Simulation summary

At the HSE level, O2 Ti1 (#141) shows a calculated band gap of 3.6 eV. In the lab, O2 Ti1 (phase not stated) shows a band gap of 3.2 eV (pure).